DFT results

At the r2SCAN meta-GGA level, triclinic SrSbS$_4$ (P$\bar{1}$) (+3% biaxial strain in the (001) plane) shows an energy relative to the unstrained cell of 3.510 meV/atom and a mean in-plane stress, positive in tension of 0.534 GPa. According to MACE-MPA-0 (machine-learned potential), trigonal ordered MgS$_{0.5}$Se$_{0.25}$Te$_{0.25}$ (P3m1) (+2% biaxial strain in the (0001) plane, other dimensions held) has an energy relative to the unstrained cell of 6.663 meV/atom and a mean in-plane stress, positive in tension of 1.921 GPa. According to PET-MAD-S 1.6 (machine-learned potential), tetragonal Ir$_2$ZrSiGe (I4mm) (-1.5% uniaxial strain along [001]) has an energy relative to the unstrained cell of 3.691 meV/atom and a uniaxial stress, positive in tension of -4.808 GPa. At the SevenNet-0 (machine-learned potential) level, orthorhombic Sc$_4$P$_3$S (Cmmm) (-0.8% biaxial strain in the (100) plane) shows an energy relative to the unstrained cell of 1.159 meV/atom and a mean in-plane stress, positive in tension of -1.256 GPa. According to MACE-MPA-0 (machine-learned potential), Ti2Nb4Mo8AlAg (#12) (-1.6% uniaxial strain along [100]) has an energy relative to the unstrained cell of 1.679 meV/atom and a uniaxial stress, positive in tension of -2.102 GPa. According to MACE-MPA-0 (machine-learned potential), tetragonal InPt$_5$Ge (P4/mmm) (-1.5% biaxial strain in the (001) plane) has an energy relative to the unstrained cell of 5.453 meV/atom and a mean in-plane stress, positive in tension of -3.571 GPa. At the WC level, tetragonal NbAs (I4$_1$md) (+2.25% shear strain between [001] and [110]) shows an energy relative to the unstrained cell of 1.914 meV/atom and a shear stress of 1.808 GPa. At the DFT (PBEsol) level, tetragonal HfSi$_5$N$_8$ (I$\bar{4}$) (+3% biaxial strain in the (001) plane) shows an energy relative to the unstrained cell of 15.68 meV/atom and a mean in-plane stress, positive in tension of 8.342 GPa. At the r2SCAN+D3(BJ) level, cubic CO$_2$ (Pa$\bar{3}$) (+3% uniaxial strain along [110]) shows an energy relative to the unstrained cell of 0.525 meV/atom and a uniaxial stress, positive in tension of 0.441 GPa. According to CHGNet 0.3.0 (machine-learned potential), C40 TaSi$_2$ (P6$_4$22) (+1.5% biaxial strain in the (0001) plane, other dimensions held) has an energy relative to the unstrained cell of 5.369 meV/atom and a mean in-plane stress, positive in tension of 3.812 GPa. According to PET-OMAD-S (machine-learned potential), orthorhombic ordered In$_{0.75}$Ga$_{0.25}$Te (Pmmm) (-1.6% uniaxial strain along [010]) has an energy relative to the unstrained cell of 1.449 meV/atom and a uniaxial stress, positive in tension of -1.075 GPa. At the PET-OMat-S (machine-learned potential) level, orthorhombic Co$_3$Ag$_3$Mo$_2$ (Amm2) (-1.5% uniaxial strain along [010]) shows an energy relative to the unstrained cell of 1.305 meV/atom and a uniaxial stress, positive in tension of -2.039 GPa. According to SevenNet-0 (machine-learned potential), rhombohedral Cr$_2$Ti$_2$HfN$_5$ (R3m) (-3.6% biaxial strain in the (10-10) plane) has an energy relative to the unstrained cell of 19.79 meV/atom and a mean in-plane stress, positive in tension of -9.179 GPa. According to SevenNet-l3i5 (machine-learned potential), trigonal ordered Hg$_{0.375}$Mg$_{0.625}$S$_{0.875}$Se$_{0.125}$ (P3m1) (+2% biaxial strain in the (0001) plane) has an energy relative to the unstrained cell of 5.370 meV/atom and a mean in-plane stress, positive in tension of 1.693 GPa. At the r2SCAN meta-GGA level, trigonal Ga$_2$Mn$_2$Si (P$\bar{3}$m1) (-1% biaxial strain in the (0001) plane) (remark: doubtful) shows an energy relative to the unstrained cell of 2.570 meV/atom and a mean in-plane stress, positive in tension of -2.958 GPa. According to r2SCAN meta-GGA, tetragonal ordered Cs$_{0.5}$K$_{0.5}$CuC$_2$ (P4/mmm) (+1% biaxial strain in the (001) plane) has an energy relative to the unstrained cell of 0.527 meV/atom and a mean in-plane stress, positive in tension of 0.395 GPa. At the N12 level, Sn3Si2 (R3m) (+1.6% uniaxial strain along [11-20]) shows an energy relative to the unstrained cell of 1.720 meV/atom and a uniaxial stress, positive in tension of 1.314 GPa. At the r2SCAN meta-GGA level, tetragonal InSc$_5$N$_6$ (P4/mmm) (-3% biaxial strain in the (001) plane, other dimensions held) (remark: doubtful) shows an energy relative to the unstrained cell of 38.22 meV/atom. At the PET-OMAD-S (machine-learned potential) level, 15R-SiC (R3m) (+1.6% uniaxial strain along [1-100], other dimensions held) shows an energy relative to the unstrained cell of 3.885 meV/atom and a uniaxial stress, positive in tension of 7.391 GPa. According to r2SCAN meta-GGA, orthorhombic Bi$_2$GeO$_5$ (Cmc2$_1$) (-1.5% biaxial strain in the (001) plane) has an energy relative to the unstrained cell of 4.506 meV/atom and a mean in-plane stress, positive in tension of -2.996 GPa. At the DFT (PBEsol) level, LiLu2NbO6 (P21/c) (-0.8% biaxial strain in the (010) plane) shows an energy relative to the unstrained cell of 0.733 meV/atom and a mean in-plane stress, positive in tension of -1.308 GPa. According to r2SCAN meta-GGA, orthorhombic Al$_5$Ni$_2$RhCo$_2$ (Amm2) (+1% biaxial strain in the (010) plane, other dimensions held) has an energy relative to the unstrained cell of 3.311 meV/atom and a mean in-plane stress, positive in tension of 4.417 GPa. According to PET-OMat-S (machine-learned potential), orthorhombic ordered Mg$_{0.4}$Zn$_{0.6}$S$_{0.4}$Se$_{0.6}$ (Imm2) (+1% biaxial strain in the (010) plane) has an energy relative to the unstrained cell of 1.512 meV/atom and a mean in-plane stress, positive in tension of 1.021 GPa. According to DFT (PBEsol), triclinic CdAgCuGeSe$_2$Te$_2$ (P1) (-1% uniaxial strain along [010]) has an energy relative to the unstrained cell of 0.252 meV/atom and a uniaxial stress, positive in tension of -0.294 GPa. According to SCAN+rVV10, rhombohedral LiN$_3$ (R$\bar{3}$m) (+2.25% shear strain between [0001] and [1-100]) has an energy relative to the unstrained cell of -0.379 meV/atom and a shear stress of -0.798 GPa. According to DFT (PBEsol), monoclinic HfCu$_2$SSe$_2$ (C2/m) (-1.2% uniaxial strain along [010]) has an energy relative to the unstrained cell of 0.944 meV/atom and a uniaxial stress, positive in tension of -1.171 GPa. According to PET-OMAD-S (machine-learned potential), monoclinic Bi$_4$In$_2$Ba$_3$ (C2/m) (+1.5% uniaxial strain along [001], other dimensions held) has an energy relative to the unstrained cell of 1.097 meV/atom and a uniaxial stress, positive in tension of 0.599 GPa. According to PET-OMat-S (machine-learned potential), rhombohedral Pb$_2$RuCaO$_6$ (R$\bar{3}$) (+3% uniaxial strain along [1-100]) has an energy relative to the unstrained cell of 3.329 meV/atom and a uniaxial stress, positive in tension of 2.449 GPa. According to MACE-MPA-0 (machine-learned potential), Zr2HfPdSi4 (Pm) (+1.2% uniaxial strain along [100]) has an energy relative to the unstrained cell of 1.191 meV/atom and a uniaxial stress, positive in tension of 1.805 GPa. At the DFT (PBEsol) level, X2-Sc$_2$SiO$_5$ (+0.75% biaxial strain in the (001) plane) shows an energy relative to the unstrained cell of 0.957 meV/atom and a mean in-plane stress, positive in tension of 1.821 GPa. At the PET-MAD-S 1.6 (machine-learned potential) level, a 2D sheet of Sn$_2$GeSe$_6$ (+1% biaxial strain in its plane) shows an energy relative to the unstrained cell of 2.272 meV/atom and a mean in-plane stress, positive in tension of 0.867 N/m. According to MACE-MPA-0 (machine-learned potential), delta-Ni$_2$Al$_3$ (+2.25% shear strain between [1-100] and [0001]) has an energy relative to the unstrained cell of 1.936 meV/atom and a shear stress of 1.991 GPa.